Simulation summary

NbIr2Rh (#123), niobium-site molybdenum (MoNb), 1 out of 8 by r2SCAN meta-GGA -> substitution energy E_sub 1.48 eV
chalcopyrite AgGaTe2, gallium-site phosphorus (PGa), 1 out of 8 by PBEsol+D3(BJ) (remark: doubtful: it includes the strain energy of another functional's geometry) -> substitution energy E_sub 2.29 eV
La5Ni5Cu2 (#12), lanthanum-site calcium (CaLa) (11-fold site), 1 out of 15 by WC (remark: doubtful: it includes the strain energy of another functional's geometry) -> substitution energy E_sub 0.46 eV
In5Ga2P7 (#1), indium-site tin (SnIn) (site 3 of 5), 1 out of 10 by r2SCAN meta-GGA (remark: doubtful) -> substitution energy E_sub 1.53 eV
Mo2VSnS8 (#156), molybdenum-site bismuth (Bi_Mo) (site 1 of 2), 1 out of 6 by vdW-DF-cx (remark: doubtful: it includes the strain energy of another functional's geometry) -> substitution energy E_sub 4.51 eV
Mg4Sc3Ag (#123), scandium-site titanium (TiSc) (14-fold site), 1 out of 12 by MS-B86bl (remark: doubtful: it includes the strain energy of another functional's geometry) -> substitution energy E_sub 0.53 eV
TiMo3 (#225), titanium-site tantalum (TaTi), 1 out of 8 by GGA-PBEsol -> substitution energy E_sub 0.01 eV
Ru2NiCu (#123), copper-site iron (FeCu), 1 out of 9 by r2SCAN+rVV10 (remark: doubtful: the cells may be in different spin or electronic states, so their differences needn't come from the stated change) -> substitution energy E_sub -0.55 eV
Rb2ZnTe2 (#72), tellurium-site phosphorus (PTe), 1 out of 12 by GGA-PBEsol -> substitution energy E_sub 2.06 eV
Hf3Te2 (#139), hafnium-site magnesium (MgHf) (13-fold site), 1 out of 15 by DFT-LDA (remark: doubtful: it includes the strain energy of another functional's geometry) -> substitution energy E_sub 0.80 eV
ordered PbS0.5Se0.5 (#6), sulfur-site tellurium (TeS) (site 1 of 3), 1 out of 12 by mBEEF (remark: doubtful: it includes the strain energy of another functional's geometry) -> substitution energy E_sub 0.28 eV
CdSiP2 chalcopyrite, silicon-site tellurium (TeSi), 1 out of 10 by BLYP (remark: doubtful: it includes the strain energy of another functional's geometry) -> substitution energy E_sub 2.79 eV